DFT results

* Ca₂MgSe₃ in No. 139: HSEsol computed band gap Eg 2.93 eV